First-principles data

HgPtCl6 [C2/m], sheet, 3 layers | HISS | theoretical band gap: 3.18 eV